Simulation summary

formula; symmetry; theory; result
In2B2Sb3As; No. 156; vdW-DF-cx; volume 24.7 Å³ per atom
Ge2Si3; No. 74; DFT-HSE06; computed smallest direct gap 1.001 eV